First-principles data

At the ωB97X-D3(BJ) level, gaseous InH2Br⁺ (doublet, cation of: bromodihydridoindium) shows a zero-point energy of 0.353 eV.
At the r2SCAN level, the (201) twin boundary in C54 TiSi2 (with a the shortest axis and c the longest) shows a largest interstitial site radius, taken to the nearest atomic centre rather than the atom's surface of 2.06 Å.